According to DFT-LDA, a sheet of Sb2AsPSe8 has an E_vac − E_CBM of 4.99 eV. At the SCAN level, a sheet of BiGe2SbS5 (remark: doubtful) shows an E_vac − E_CBM of 4.90 eV. According to DFT (PBE), a nanosheet of ordered In0.5Ga0.5Te has an E_vac − E_CBM of 4.06 eV. According to LDA+SOC, a sheet of PtSSe (+1% biaxial strain in its plane) (remark: doubtful) has an E_vac − E_CBM of 5.10 eV. At the WC level, a nanosheet of Sn3S2Se4 (remark: doubtful) shows an E_vac − E_CBM of 5.36 eV. According to PW91, a nanosheet of PTeAsSe2 (+3% in-plane uniaxial strain perpendicular to the shortest lattice vector) (remark: doubtful) has an E_vac − E_CBM of 4.43 eV. According to DFT (PBEsol), a nanosheet of ScBCO (remark: doubtful) has an E_vac − E_CBM of 4.29 eV. At the DFT (PBEsol) level, a nanosheet of HfS2 (biaxially strained in plane by -1.5%) shows an E_vac − E_CBM of 5.23 eV. According to HSE06 hybrid DFT, a sheet of In2TeSe (-1% uniaxial strain in its plane, at right angles to a shortest lattice vector) (remark: doubtful) has an E_vac − E_CBM of 3.81 eV. According to DFT-LDA, a nanosheet of ordered Sn0.5Ge0.5Se (biaxially strained in plane by +3.6%) has an E_vac − E_CBM of 4.18 eV. At the DFT (PBEsol) level, a nanosheet of As2Te3 shows an E_vac − E_CBM of 3.72 eV. According to DFT (PBE), a nanosheet of MoO3 (biaxially strained in plane by +1.6%) has an E_vac − E_CBM of 6.44 eV. At the BLYP level, a nanosheet of Si3H shows an E_vac − E_CBM of 3.40 eV. At the HSE06@PBE level, a nanosheet of In4Te2SeS (uniaxial ε = +1.5% along the shortest lattice translation) (remark: doubtful) shows an E_vac − E_CBM of 4.15 eV. According to DFT (PBE), a sheet of GeSb2Te4 (-1% uniaxial strain along a shortest lattice vector) has an E_vac − E_CBM of 4.11 eV. At the DFT (PBEsol) level, a sheet of TiSnTeSSe2 (+2% biaxial strain in its plane) shows an E_vac − E_CBM of 5.58 eV.